ωB97X-D3(BJ) run on transition state of the gas-phase ligand exchange Ti(N(CH3)2)4 + SiH2Cl2 → TiH(N(CH3)2)3 + SiHCl2N(CH3)2, 2-step reaction in the singlet state, step 2 finished: interatomic distance R(Ti-N) for the bond cleaved during the reaction = 2.60 Å, Mayer bond order (MBO) of the Ti–N bond cleaved during the reaction = 0.15, interatomic distance R(Si-H) for the bond cleaved during the reaction = 3.14 Å, Mayer bond order (MBO) of the Si–H bond cleaved during the reaction = 0.00, Ti–H separation for the bond created by the reaction = 1.72 Å, MBO(Ti–H) for the bond formed during the reaction = 0.96